Calculations on vacancy-assisted magnesium migration in niobium diboride (P6/mmm, No. 191) (substitutional on the Nb site, paired with V_Nb) with r²SCAN yield a q_Bader(Mg) at the transition state of 1.69 e, a local magnetic moment on Mg in the transition state of 0 μ_B, a relaxation volume ΔV_rel at the transition state of 2.5 Å3, a shortest Mg-B interatomic distance at the saddle point of 2.39 Å and a shortest Mg-Nb interatomic distance at the saddle point of 3.06 Å.
Calculations on an O atom (in a molecule with no bond to the surface; bonded to C; accepting 2 H bonds from O) of intact adsorbed 2,2,6,6-tetramethyl-3,5-heptanedione (enol) on hydroxylated α-Al2O3(0001), with 15.3 bridging OH per nm² (coverage 0.73 per nm²) with r²SCAN ΔSCF on r²SCAN+rVV10 geometries (remark: its lab check passed, but had no case like this) yield an O 1s core ionization energy (relative to the vacuum level of the surface with no adsorbate, calibrated using one experimental peak) of 536.48 eV, a ΔEB(O 1s) relative to the substrate line of 2.24 eV, a ΔBE_initial(O 1s) vs. substrate peak of 2.24 eV and a ΔBE_final(O 1s) vs. substrate peak of 0.00 eV.
Calculations on the 108 O atoms in amorphous In-Ga oxide (In:Ga = 1:2) (defect-free, quenched sample 7) with r²SCAN (remark: not checked against measurements; a learned potential made the glass) yield a standard deviation of the initial-state O 1s core-level shift across atoms of 0.37 eV, a min. O 1s ΔEB (initial state, vs. mean) of -0.91 eV and a maximum ΔEB(O 1s) (initial-state, relative to the atoms' mean) of 1.10 eV.
With optB88-vdW//rev-vdW-DF2, we obtain for the reaction Ni(CH2CHCH2)(Cp)* → Ni(CH2CHCH2)* + (Cp)* on Ni/Si-terminated NiSi(111) precovered with 4.3 I per nm² (slab area 1.16 × 10⁻¹⁴ cm² per cell) (remark: the same calculation in rev-vdW-DF2 missed its lab check on clean surfaces' barriers; the layer rearranges into a higher form than its reference, and a lower one may exist; DFT didn't follow the whole path) an ETS − EIS, with the adsorbed reactant as initial state of 0.65 eV.
With ωB97X-D3(BJ), we obtain for gaseous WBr4F a μ of 0.65 D.
With r²SCAN+rVV10//rev-vdW-DF2, we obtain for the reaction Ru(cod)(CO)3* → Ru(CO)3* + cod* on Ru(0001) precovered with 7.5 O per nm² (1.59 nm² cell, cod: 1,5-cyclooctadiene) (remark: the same calculation in rev-vdW-DF2 missed its lab check on clean surfaces' barriers; the barrier may be far too high, as the path may not begin at the reactant's lowest pose; only an estimate, as no saddle converged) a transition-state energy referenced to the vapor-phase reactant of -1.21 eV and a transition-state energy relative to that on the clean surface, both referenced to the gas phase of 1.36 eV.
Calculations on the etch step (*O)(*Si)(*SiF)SiF + F(g) → (*O)(*Si)SiF2 + *SiF• (F• breaking the Si-Si dimer bond; O inserted in one of its back bonds) on (2×1) Si(100) with F on every dimer atom, one each (periodic surface cell, 1.18 nm² in area) with ωB97M-V//r²SCAN+rVV10 (remark: not checked against measurements) yield an energy of the product relative to the separated reactants of -4.28 eV.
With r²SCAN, we obtain for a Ti atom (bonded to 3 O at 2.17 to 2.39 Å, 2 Al at 2.59 to 3.01 Å and 1 Ti at 3.33 Å; 3.2 Å from the defect's centre; 1.0 Å outside the electrode's outer plane) at F on C's site (2.1 Å into the electrode from the electrode's outer plane) in a stack of monoclinic HfO2(001) between Ti3AlC(001) electrodes (remark: one small model of the interface; includes a wider rearrangement of the stack; the stack's own moments are left out) a Bader charge on Ti in the ground state of 1.14 e.
Calculations on an O atom (neighbours Zn at 2.06 Å (which has 4 O), Zn at 2.08 Å (5 O), In at 2.11 Å (5 O), In at 2.14 Å (4 O); 2.78 Å from the defect) at an O vacancy holding one H (charge 0; as H on metal; the missing O was bonded to 3 In and 1 Zn; nearest metals Zn at 2.3 Å, In at 2.3 Å, In at 2.3 Å, In at 2.6 Å and In at 3.0 Å) in a-InGaZnO (In:Ga:Zn = 1:3:6) with r²SCAN (remark: not checked against measurements; a learned potential made the glass; it may ionize in a larger cell; this form is never the stable one in HSE06) yield a ¹⁷O a_iso of -58.5 MHz, a principal ¹⁷O hyperfine coupling constant of smallest magnitude of -50.4 MHz, a principal value of A(¹⁷O) with the second-largest magnitude of -50.5 MHz and an oxygen-17 principal hyperfine parameter A of largest magnitude of -74.6 MHz.
Calculations on the gas-phase reaction Hf(CH3O)3Cp + SiH(OSiH3)3 → Hf(Si(OSiH3)3)(CH3O)3 + CpH (second reactant: a molecular model of a hydride; surface modeled: silica) with ωB97M-V//ωB97X-D3(BJ) (remark: not checked against measurements) yield a ΔrH(298 K) of 179.3 kJ mol⁻¹, a ΔG_rxn (100 °C, 1 bar) of 177.0 kJ mol⁻¹, a ΔG_rxn (200 °C, 1 bar) of 176.6 kJ mol⁻¹, a ΔG_rxn (300 °C, 1 bar) of 176.3 kJ mol⁻¹ and a ΔG_rxn (400 °C, 1 bar) of 176.0 kJ mol⁻¹.
Calculations on the reaction Si-H* + Si2Cl6 → Si-Si(SiCl3)Cl2* + HCl (ligand exchange on a hydrogen-ended surface; SiCl3 = trichlorosilyl) on Si0.5Ge0.5(100)-(2×1) slab whose dimer atoms each carry one H (slab model with a 1.22 nm² lateral cell) with transition-state theory on RPBE//r²SCAN+rVV10 (remark: not checked against measurements; one random arrangement of the alloy) yield a log₁₀ of the rate of crossing the barrier from the gas, per free site, in s⁻¹, at p = 1 Torr and T = 100 °C of -35.8, a log₁₀ of the rate of crossing the barrier from the gas, per free site, in s⁻¹, at p = 1 Torr and T = 200 °C of -28.1, a log₁₀ of the rate of crossing the barrier from the gas, per free site, in s⁻¹, at p = 1 Torr and T = 300 °C of -23.0 and a log₁₀ of the rate of crossing the barrier from the gas, per free site, in s⁻¹, at p = 1 Torr and T = 400 °C of -19.4.
With optB88-vdW//rev-vdW-DF2, we obtain for adsorbed TiCl4 on the silicon-terminated (111) surface of C54-phase TiSi2 already bearing 17.6 hydrogen adatoms per square nanometer (slab area 1.36 × 10⁻¹⁴ cm² per cell) (remark: the same calculation in rev-vdW-DF2 missed its lab check on clean surfaces; the surface itself rearranges; the layer has a lower arrangement that the search missed; the search may have missed a lower arrangement of the layer; may include a further rebuilding of the surface) an energy of adsorption (negative = exothermic) of -0.56 eV.
With optB88-vdW//rev-vdW-DF2, we obtain for chd* → cyclo[CH2CHCHCHCHCH]* + H* on Ir(111) with 5.8 CO nm⁻² preadsorbed (1.03 nm² cell, chd: 1,3-cyclohexadiene) (remark: the same calculation in rev-vdW-DF2 missed its lab check on clean surfaces' barriers; the layer rearranges into a higher form than its reference, and a lower one may exist) an ETS − EIS, with the adsorbed reactant as initial state of 0.69 eV and a transition-state energy relative to that on the clean surface, both referenced to the gas phase of 0.82 eV.
With r²SCAN, we obtain for an O atom (bonded to 3 In; 2.71 Å from the defect) at an O vacancy (charge +2; the missing O was bonded to 3 In; nearest metals In at 2.2 Å, In at 2.3 Å, In at 2.5 Å, In at 3.4 Å and In at 3.4 Å) in amorphous indium-gallium oxide (2:1 In:Ga) (remark: not checked against measurements; a learned potential made the glass; without the cell's charged background, about 0.2 eV higher per unit of positive charge; with the core hole its sign may differ) an initial-state O 1s core-level binding energy shift relative to the O average in the defect-free film of 0.36 eV and an initial-state O 1s core-level binding energy shift relative to the same atom in the defect-free structure of 0.43 eV.
With r²SCAN on HSE06 geometries, we obtain for Li_Mg-N_O in magnesia (Fm-3m, No. 225) (charge -1, spin 1/2, about C4v symmetry, nucleus: O with 6 Mg at 2.09 to 2.15 Å, 2.97 Å from the atom with the most spin, mean of 4 alike) an eQV_zz/h at the ¹⁷O nucleus of -0.10 MHz and a ∫(ρ↑ − ρ↓) dV over the atom's Voronoi cell of 0.017 electrons.
Calculations on C trapped at a vacancy of W in WSi2 (I4/mmm) (C next to 5 Si) with r²SCAN yield a Bader charge on C of -2.87 e and a volume of the C atom's Bader basin of 13.9 Å3.